GdYRu2Pd2 (Imm2, orthorhombic), 1 + 1 superlattice
functional: PET-OMat-S (machine-learned potential)
K0: 137 GPa

BaSrFeRuO6 (F-43m, cubic), 1 + 1 superlattice
functional: PET-OMat-S (machine-learned potential)
remark: not the ground state
K0: 147 GPa

Co2ZrGe2 (I4/mmm, tetragonal)
functional: MACE-MPA-0 (machine-learned potential)
K0: 177 GPa

TaFe2Ni2Zn (Imm2, orthorhombic), 1 + 1 superlattice
functional: MACE-MPA-0 (machine-learned potential)
K0: 190 GPa

ScFeSiSe (C2/m, monoclinic), 2 + 2 superlattice
functional: SevenNet-l3i5 (machine-learned potential)
K0: 93 GPa

Sr4AgAuO4F2 (C2/m, monoclinic)
functional: SevenNet-l3i5 (machine-learned potential)
K0: 56 GPa

Cd3Zn3Se2Te4 (Pm, monoclinic)
functional: PET-MAD-S 1.6 (machine-learned potential)
K0: 44 GPa

NdPt2SiGe (I4mm, tetragonal), 1 + 1 superlattice
functional: MACE-MPA-0 (machine-learned potential)
K0: 112 GPa

Pd2NiPtSi2 (Pmm2), 3 + 3 superlattice
functional: MACE-MPA-0 (machine-learned potential)
K0: 177 GPa

Zn2VSe2S2 (P-4), 2 + 2 superlattice
functional: SevenNet-l3i5 (machine-learned potential)
K0: 36 GPa

PdPtB (P2/m, monoclinic), 2 + 2 superlattice
functional: DFT (r2SCAN)
K0: 205 GPa

NbRuCo (P6_3/mmc, hexagonal)
functional: MACE-MPA-0 (machine-learned potential)
K0: 264 GPa

FeIr4ZnGa2 (P4/mmm, tetragonal)
functional: DFT (r2SCAN)
K0: 250 GPa

CoIr2PdSi2Ge2 (P1), 2 + 2 superlattice
functional: SevenNet-l3i5 (machine-learned potential)
K0: 167 GPa

ordered Al0.5Ga0.5N (P3m1, trigonal), 3 + 3 superlattice
functional: DFT (r2SCAN)
K0: 204 GPa

1T-HfTe2 (P-3m1, trigonal)
functional: rVV10
K0: 29 GPa

AgGaSeS (P-4m2), 2 + 2 superlattice
functional: hybrid DFT (HSE06)
K0: 60 GPa

LaCoIn2Bi (P4/mmm)
functional: DFT (PBEsol)
K0: 70 GPa

Sc3InSe6 (R3)
functional: PET-OMat-S (machine-learned potential)
K0: 62 GPa

BiSeI (P6_3mc, hexagonal)
functional: PET-OMat-S+D3(BJ) (machine-learned potential)
K0: 22 GPa

In4HgSeTeS (Pm, monoclinic), 2 + 2 superlattice
functional: PET-MAD-S 1.6 (machine-learned potential)
K0: 38 GPa

Cu2AlGaO4 (P2/m, monoclinic), 1 + 1 superlattice
functional: DFT (PBEsol)
K0: 175 GPa

Rh2PtAl4 (R-3m)
functional: PET-OMat-S (machine-learned potential)
K0: 159 GPa

Nb6CoRh (Pm-3, cubic), 1 + 1 superlattice
functional: SevenNet-0 (machine-learned potential)
K0: 201 GPa